With BEEF-vdW on rev-vdW-DF2 geometries, we obtain for an ordered monolayer of the amine C12H27N (R-NH2 → RNH2*, R = dodecyl) on bare rutile GeO₂(110) (4.2 molecules per nm², 3 per cell) (remark: this kind of calculation missed its lab check; sensitive to the slab's thickness; such changes were mostly too negative; not every molecule is bonded to the surface) a coating-induced work function change Δφ from the vacuum level shift under flat-band conditions of -2.90 eV. With optB88-vdW on rev-vdW-DF2 geometries, we obtain for an ordered monolayer of the phosphonic acid C11H26NO3P (R-PO(OH)2 → RPO3H* + ½ H2, R = 11-aminoundecyl) on pristine Cu(100) (5.26 molecules per nm², 2 per cell) (remark: this kind of calculation missed its lab check; such changes were mostly too negative; noisy by about 0.05 eV; a proton has passed between the heads, so the equation gives their average form) a Φ_coated − Φ_uncoated of -0.92 eV. With rev-vdW-DF2, we obtain for an ordered monolayer of the phosphonic acid C6H7O3P (R-PO(OH)2 → RPO3H* + ½ H2, R = phenyl) on bare θ-TaN(0001), Ta termination (4.48 molecules per nm², 2 per cell) (remark: this kind of calculation missed its lab check; such changes were mostly too negative; a packing with broken molecules is lower, so the layer may not last) a Φ_coated − Φ_uncoated of -3.25 eV. With optB88-vdW on rev-vdW-DF2 geometries, we obtain for an ordered monolayer of the thiol C4H10S (R-SH → RS* + ½ H2, R = butyl) on pristine RuAl(110) (3.99 molecules per nm², 1 per cell) (remark: this kind of calculation missed its lab check; r2SCAN+rVV10's magnetism here may be an artefact; such changes were mostly too negative; noisy by about 0.05 eV) a Φ_coated − Φ_uncoated of -1.20 eV. Calculations on an ordered monolayer of the thiol C6H6S (R-SH → RS* + H*, R = phenyl, H* on a surface anion) on pristine GaN(101̄0) (4.06 molecules per nm², 2 per cell) with BEEF-vdW on rev-vdW-DF2 geometries (remark: this kind of calculation missed its lab check; such changes were mostly too negative) yield a coating-induced work function change Δφ from the vacuum level shift under flat-band conditions of -0.57 eV. Calculations on an ordered monolayer of the alcohol C10H5F17O (R-OH → RO* + H*, R = 1H,1H,2H,2H-perfluorodecyl, H* on a surface anion) on bare rutile SnO₂(110) (2.33 molecules per nm², 1 per cell) with optB88-vdW on rev-vdW-DF2 geometries (remark: this kind of calculation missed its lab check; sensitive to the slab's thickness; such changes were mostly too negative) yield a coating-induced work function change Δφ from the vacuum level shift under flat-band conditions of -0.28 eV. Calculations on an ordered monolayer of the carboxylic acid C12H24O2 (R-COOH → RCOO* + H*, R = undecyl, H* on a surface anion) on clean wz-ZnO(101̄0) surface (4.47 molecules per nm², 3 per cell) with BEEF-vdW on rev-vdW-DF2 geometries (remark: this kind of calculation missed its lab check; such changes were mostly too negative) yield a coating-induced work function change Δφ from the vacuum level shift under flat-band conditions of -0.44 eV. Calculations on an ordered monolayer of the amine C10H6F17N (R-NH2 → RNH2*, R = 1H,1H,2H,2H-perfluorodecyl) on adsorbate-free hexagonal-phase La₂O₃(0001) (2.99 molecules per nm², 2 per cell) with optB88-vdW on rev-vdW-DF2 geometries (remark: this kind of calculation missed its lab check; such changes were mostly too negative) yield a coating-induced work function change Δφ from the vacuum level shift under flat-band conditions of -0.23 eV.